When tetragonal Al3Pd12Nb [P4/mmm, #123] is calculated with SevenNet-0 (machine-learned potential), the elastic stiffness c44 is 49.77 GPa and the Poisson's ratio (Voigt–Reuss–Hill average) is 0.391.
When a (110) slab of orthorhombic PdBaS2 [Cmcm, #63] (5.7 Å thick film) is calculated with mTASK, the ionization energy is 3.0 eV.
When the point defect Bi_Sn (site 3 of 7) in monoclinic Sn7Ge3Si4 [Cm, #8] (1 out of 21) is calculated with MS2, the density of states within about 0.4 eV of the Fermi energy is 0.212 states/eV per atom.
Experimentally, SiO2 (amorphous, fused silica) has a band gap of 9.0 eV (298 K). We ran DD-RSH-CAM on hexagonal silica [P6322, #182] and found that its calculated band gap is 10.8 eV.
When orthorhombic Be2AsN3 [Cmc21, #36] is calculated with PET-OMat-S (machine-learned potential), the bulk elastic modulus is 186 GPa.
We ran DFT (LDA) on the (0001) surface of hexagonal Gd2O3 [P-3m1] (17.5 Å film) and found that its magnetic moment is 2.8 μB/atom.
When the point defect Bi_Ge in monoclinic GeSi5 [C2, #5] (1 out of 8) is calculated with DFT (r2SCAN), the lattice constant a is 12.31 Å, the unit cell dimension b is 5.482 Å, the c is 7.783 Å, the average distance from the dopant site to its 4 nearest neighbors is 2.649 Å and the relative variation of the volume per atom is 1.211 %.
When Ba2MgTeO6 [Fm-3m] is calculated with GW (G0W0 from PBEsol), the calculated largest gap near E_F is 4.264 eV and the calculated energy gap between occupied and unoccupied states is 4.264 eV.
When monoclinic Al2Pd8Sb [C2/m, #12] is calculated with HSE03, the calculated band gap is 0.0 eV.
When the point defect Ga_Sb in tetragonal BiTi2Hf2Sb [I4mm, #107] (1 out of 5) is calculated with r²SCAN+D3(BJ)-ATM+SOC, the density of states within about 0.4 eV of the Fermi energy is 0.657 states/eV per atom.
We ran DFT-PBEsol on the neutral point defect Hf_Pb in rhombohedral HfPbSc2O6 [R3, #146] (40-atom cell, chemical potentials of the pure elements) and found that its formation energy E_f is -1.4 eV.
We ran DFT-PBEsol on the (110) surface of Fe3Co2 [P4/mmm] (5.9 Å film) and found that its work function is 5.0 eV.
We ran DFT-PBEsol on a (11-20) slab of trigonal MnYCsBr6 [P312, #149] (7.0 Å thick film) and found that its magnetic moment is 0.6 μB/atom.
We ran hybrid DFT (HSE06) on the (100) surface of Ta2CoSi2 [C2/m] (4.2 Å film) and found that its calculated band gap is 0.0 eV.
We ran optB88-vdW on tetragonal Mg4SrGe3 [P4/mmm, #123] and found that its density of states within about 0.4 eV of the Fermi energy is 0.160 states/eV per atom.
When monoclinic Zr3HfN4 [C2/m, #12] is calculated with SevenNet-0 (machine-learned potential), the bulk elastic modulus is 265 GPa.